According to DFT (PBEsol), the point defect $\mathrm{H_{i}}^{0}$ in cubic Au (space group Fm-3m, No. 225) (27 atoms per supercell, pure elements as reference) (remark: doubtful) has a defect formation energy of 0.82 eV.

At the MACE-MPA-0 (machine-learned potential) level, a neutral W vacancy in WMo (space group Cmme) (under -1.6% of biaxial strain in the (001) plane ({110} on the underlying cubic axes), 36-atom cell, W-rich) shows a defect formation energy of 2.87 eV.

According to SevenNet-l3i5+D3(BJ) (machine-learned potential), the point defect $\mathrm{Va_{Si}}^{0}$ in monoclinic Ru$_{2}$GeSi (space group P2$_{1}$, No. 4) (32 atoms per supercell, pure elements as reference) has a defect formation energy of 2.78 eV.

At the DFT (LDA) level, the point defect $\mathrm{Va_{F}}^{0}$ in cubic K$_{2}$SiF$_{6}$ (space group Fm-3m, No. 225) (36 atoms per supercell, pure elements as reference) shows a defect formation energy of 6.72 eV.

According to SevenNet-0 (machine-learned potential), the point defect $\mathrm{Va_{Hf}}^{0}$ in orthorhombic HfZrTiN$_{3}$ (space group Imm2, No. 44) (30 atoms per supercell, pure elements as reference) has a defect formation energy of 3.28 eV.

According to DFT (PBEsol), the point defect $\mathrm{Va_{Ge}}^{0}$ in trigonal GeSi$_{3}$C$_{4}$ (space group P3m1, No. 156) (32 atoms per supercell, pure elements as reference) (remark: doubtful: it includes the strain energy of another functional's geometry) has a defect formation energy of 6.24 eV.

At the DFT (r2SCAN) level, a neutral Zn-on-Mg antisite (site 2 of 2) in Mg3Zn2O5 (space group I4/mmm) (50-atom cell, from the pure elements) shows a defect formation energy of 2.84 eV.

According to SevenNet-l3i5 (machine-learned potential), a neutral Zn vacancy (site 1 of 3) in MgZn3O4 (space group P3m1) (32-atom cell, from the pure elements) has a defect formation energy of 5.50 eV.

According to MACE-MPA-0 (machine-learned potential), the point defect $\mathrm{H_{i}}^{0}$ in tetragonal Mg$_{3}$MnTe$_{4}$ (space group P-4m2, No. 115) (32 atoms per supercell, pure elements as reference) has a defect formation energy of 0.57 eV.

According to DFT (r2SCAN), a neutral Nb vacancy (site 2 of 2) in Nb2WCrN2 (space group P4mm) (24-atom cell, from the pure elements) has a defect formation energy of 3.47 eV.

According to DFT (PBE), the point defect $\mathrm{Va_{Ir}}^{0}$ (site 4 of 6) in monoclinic Ti$_{5}$MoIr$_{6}$ (space group Pm, No. 6) (24 atoms per supercell, pure elements as reference) (remark: doubtful: it includes the strain energy of another functional's geometry) has a defect formation energy of 1.99 eV.

According to DFT (PBE), the point defect $\mathrm{Ga_{Al}}^{0}$ (site 1 of 3) in rhombohedral GaAl$_{3}$O$_{6}$ (space group R3, No. 146) (40 atoms per supercell, pure elements as reference) has a defect formation energy of 3.11 eV.

According to SevenNet-l3i5 (machine-learned potential), a neutral N interstitial in ZnSiN2 (space group R3m) (28-atom cell, from the pure elements) has a defect formation energy of 2.28 eV.

At the MACE-MPA-0 (machine-learned potential) level, the point defect $\mathrm{Va_{N}}^{0}$ in cubic Sc$_{3}$AlN (space group Pm-3m, No. 221) (40 atoms per supercell, pure elements as reference) shows a defect formation energy of 4.63 eV.

According to optB88-vdW, the point defect $\mathrm{Va_{Sr}}^{0}$ in tetragonal Sr$_{2}$ZrSnO$_{6}$ (space group I4/m, No. 87) (30 atoms per supercell, pure elements as reference) (remark: doubtful: it includes the strain energy of another functional's geometry) has a defect formation energy of 9.49 eV.

At the DFT (PBEsol) level, the point defect $\mathrm{Va_{S}}^{0}$ in a sheet of TiS$_{2}$ (48-site supercell, μ_Ti at the Ti-rich limit) shows a defect formation energy of -0.53 eV.